DFT results

[HSE] CoNSe in C2/m: computed band gap = 0.96 eV